Simulation summary

According to r2SCAN meta-GGA, Zn_{Ge} in Ni₅GeSi [P4/mmm, #123] (1/4 substitution) has a lattice parameter a of 3.626 Å, a c-axis lattice parameter of 6.111 Å, a doped-site bond distance d_avg, averaged over the 12 nearest neighbours of 2.522 Å and a change in average atomic volume of 0.044 %. At the HSE06 hybrid DFT level, Ge substituting for Sb in Nb2CSb [R-3m] (1 in 13) (remark: doubtful) shows a ΔE_sub of 0.1 eV. At the EAM (force field) level, a (110)-oriented Pt₃Ag₇ surface [Pmm2, #25] (9.2 Å slab) shows a surface energy of 1.3 J m-2. At the r²SCAN+D3(BJ)-ATM level, LiCaBi [Pnma, #62] shows a V/N of 25 Å³ per atom. At the DFT-LDA level, a two-dimensional structure of SnPtSe₄ [C2/m, #12] (3 monolayers) shows an electron affinity of 5.2 eV. At the SevenNet-0+D3(BJ) (machine-learned potential) level, neutral v_{La} in LaBrI₂ [P2₁/m, #11] (32-atom supercell, elemental reference states) shows a formation energy of 6.2 eV. According to SG4, Bi substituting for Ta in Ta2NbMoSe8 [P-6m2] (16.7% Bi) has a density of states N(E) averaged over approximately E_F ± 0.4 eV of 0.494 states/eV per atom. According to r2SCAN meta-GGA, Ta₃MoSi₂C₆ [P3m1, #156] has a lattice parameter a of 3.229 Å and a c-axis lattice parameter of 16.75 Å. At the r2SCAN meta-GGA level, neutral v_{Au} (site 1 of 3) in La₂Au₄Al₃Si [P-4m2, #115] (30-atom host supercell) shows an average nearest-neighbor outward relaxation at the defect site of -0.021 Å and a maximum atomic displacement in the host lattice of 0.131 Å. At the GGA-PBEsol level, La₄Au₃Li [Pmm2, #25] shows a V/N of 27 Å³ per atom. According to r2SCAN meta-GGA, a (10-10)-oriented Zr₆CuTe₂ surface [P-62m, #189] (6.6 Å slab) has a surface energy of 1.3 J m-2. According to HSE03, Y₂LuScO₆ [P2₁/c, #14] has a theoretical energy gap of 5.7 eV.